Cd₃ZnSe₂Te₂ (space group Amm2, orthorhombic) by r²SCAN → frequency of the lowest Γ-point optical mode (negative values denote imaginary frequencies) 31.07 cm^-1